O6Pb2SnTi [I4mm], neutral vacancy on the lead sublattice, periodic cell with 30 atoms by DFT (PBEsol) (remark: doubtful: the moment doesn't fit the electron count, so bands are partly filled on this k-mesh) -> total magnetic moment per cell 1.747 μB, largest atomic spin magnetic moment 0.178 μB
Ge3N8Si3 [R3], neutral vacancy on the nitrogen sublattice (next to 1 Ge and 2 Si), periodic cell with 28 atoms by DFT (PBEsol) -> total magnetic moment per cell 1 μB, largest atomic spin magnetic moment 0.083 μB
WMoSe3Te [P3m1], neutral W vacancy, 24-atom cell by DFT (LDA) (remark: doubtful: the moment doesn't fit the electron count, so bands are partly filled on this k-mesh) -> total magnetic moment per cell 1.111 μB, largest atomic spin magnetic moment 0.161 μB
willemite-II Si3N4 [I-43d], C substituting for N, 1 in 16 by mBJ -> total magnetic moment per cell 1 μB, largest atomic spin magnetic moment 0.410 μB
MoSe2Te2W [P3m1], neutral selenium antisite on the molybdenum site, periodic cell with 24 atoms by DFT (LDA) (remark: doubtful: the moment doesn't fit the electron count, so bands are partly filled on this k-mesh) -> total magnetic moment per cell 0.636 μB, largest atomic spin magnetic moment 0.149 μB
B2InN3, neutral vacancy on the nitrogen sublattice in a sheet, periodic cell with 24 atoms by DFT (PBE) -> total magnetic moment per cell 1 μB, largest atomic spin magnetic moment 0.293 μB
Sn2Ge3Si3 [P3m1], As substituting for Si (next to 1 Ge and 3 Si), 8.33% As by DFT (LDA) (remark: doubtful) -> total magnetic moment per cell 0.289 μB, largest atomic spin magnetic moment 0.044 μB
NiSb2O4 [P42/mbc], neutral Cu interstitial, 28-atom cell by DFT (PBE) (remark: not the ground state; doubtful: the moment doesn't fit the electron count, so bands are partly filled on this k-mesh) -> total magnetic moment per cell 7.667 μB, largest atomic spin magnetic moment 1.542 μB
MgZn4O5 [R3m], neutral Zn vacancy (site 2 of 4), 30-atom cell by RPBE+D3 (remark: doubtful: the moment doesn't fit the electron count, so bands are partly filled on this k-mesh) -> total magnetic moment per cell 1.751 μB, largest atomic spin magnetic moment 0.224 μB
VF4, Sc substituting for V in a sheet, 1 in 4 by DFT (LDA) -> total magnetic moment per cell 2 μB, largest atomic spin magnetic moment 0.763 μB
rhombohedral F3Fe, neutral vacancy on the iron sublattice, periodic cell with 32 atoms by DFT (PBEsol) (remark: not the ground state; doubtful: the moment doesn't fit the electron count, so bands are partly filled on this k-mesh) -> total magnetic moment per cell 31.33 μB, largest atomic spin magnetic moment 4.100 μB
MoSe4W [P-6m2], arsenic-on-selenium substitution (next to 3 Mo), site fraction 1/16 by DFT (PBE) (remark: doubtful) -> total magnetic moment per cell 0.000 μB, largest atomic spin magnetic moment 0.000 μB